Calculated properties

Fe4HfMnO8 [F-43m]; MACE-MPA-0 (machine-learned potential) (remark: not the ground state; doubtful: the cell and its end members may not have kept one structure); energy of mixing ΔE_mix (reference states: Fe2HfO4 and Fe2MnO4, both in space group Fd-3m): 31.26 meV atom⁻¹